DFT results

α-quartz SiO2(10-10) with 7.6 vicinal silanols per nm², band of the Si-O stretch of OH bonded to Si (the lower in wavenumber of 2 such; 3 modes per cell) at the reacting site before the step O-H* + HfCl4 → O-HfCl3* + HCl, 1.3 nm² cell; rev-vdW-DF2; average length of the stretching bonds 1.648 angstrom